Simulation summary

compound  system  functional  remark  ML thickness (top atom of uncoated substrate to top atom of film, leaving out H) [Å]
bare Pt(111)  ordered monolayer of the amine C4H11N (R-NH2 → RNH2*, R = butyl), 5 molecules per nm², 1 per cell  rev-vdW-DF2  this kind of calculation missed its lab check  6.5